compound; symmetry; case; experiment; theory; remark; result
AgAlTe2; I-42d; Hg substituting for Al, 1 in 8; -; mBEEF; doubtful: it includes the strain energy of another functional's geometry; substitution energy E_sub 1.5 eV
V12Al3Sn; Fm-3; -; -; r2SCAN meta-GGA; -; volume 14 A^3/atom
TaSn3S7Se; No. 156; neutral Se_Sn center (site 3 of 3), 36-atom simulation cell; -; r²SCAN+D3(BJ); -; "average outward relaxation of the first-neighbor shell around the defect -0.027 Å; maximum host-atom displacement 0.031 Å"
Cs2GeF2Br4; No. 139; -; -; rMS-RPBEl; doubtful: it includes the strain energy of another functional's geometry; ΔEf -1.6 eV atom⁻¹
BaMgCu; No. 129; -; -; r2SCAN meta-GGA; -; ΔEf 0.0 eV atom⁻¹
Ru3CoNi2Al6; No. 139; neutral Vac_Al center (14-fold site), 24-atom simulation cell; -; r2SCAN meta-GGA; -; "average outward relaxation of the first-neighbor shell around the defect -0.028 Å; maximum host-atom displacement 0.097 Å"
ZnGa2Po2Te2; No. 5; -; -; r2SCAN meta-GGA; -; "hole eff. mass (directional harmonic avg.) 0.263 m₀; E_mix (ref. ZnGa2Po4 and ZnGa2Te4, both Fmm2) 0.268 meV/atom"
In3SbTe2 (100); No. 71; d_slab = 6.5 Å; -; DFT (PBEsol); -; work function Φ 4.3 eV
Ba2AuS2Br; No. 166; -; -; DFT-LDA; -; calculated E_gap 2.3 eV
LaRh3In4; No. 229; -; -; BEEF-vdW; -; "density of states N(E) averaged over approximately EF ± 0.4 eV 1.221 states/eV per atom; highest Gamma-point phonon wavenumber of the calculated cell 211.0 cm-1"
RuTlOCl4; -; sheet; -; optPBE-vdW; -; density of states N(E) averaged over approximately EF ± 0.4 eV 0.446 states/eV per atom
YScIn2N4; No. 11; -; -; HSE06 hybrid DFT; -; calculated lowest direct band-gap energy E_dir 2.222 eV
TiPt6Sn; P4/mmm; neutral Ti vacancy, 32-atom cell, from the pure elements; -; PET-OMat-S (machine-learned potential); -; formation enthalpy 3.7 eV
Zr (110); No. 225; d_slab = 11.0 Å; Zr (α (hcp), P63/mmc): mean surface energy 1.9 J/m²; DFT-LDA; doubtful: it includes the strain energy of another functional's geometry; specific surface energy 1.9 J/m^2
InSb3STe5; No. 8; ultrathin sheet, 3 layers thick; -; PBEsol+D3; doubtful; EA 5.0 eV
Y2RuNi; No. 225; -; -; r²SCAN+rVV10; -; calculated E_gap 0.0 eV